Compound, Symmetry, System, Functional, Remark, Result
monoclinic zirconium oxide, #14, "Sr–Nb defect pair (SrZr–NbZr), charge 0, spin 1/2, about C1 symmetry, nucleus: Nb with 7 O at 1.83 to 2.30 Å, part of the defect, 3.92 Å from the atom with the most spin", r2SCAN on HSE06 geometries, "not checked against measurements; this charge is never the stable one; the sign means little, as η is near 1", eQV_zz/h of the ⁹³Nb nucleus 84.5 MHz
monoclinic hafnium dioxide, #14, "vacancy–Nb defect pair (VO–NbHf), charge 0, spin 1/2, on the O site with 4 Hf at a mean 2.20 Å, about C1 symmetry, nucleus: Nb with 6 O at 2.04 to 2.24 Å, part of the defect and with the most spin", HSE06, not checked against measurements, eQV_zz/h of the ⁹³Nb nucleus -93.2 MHz; EFG asymmetry parameter η 0.15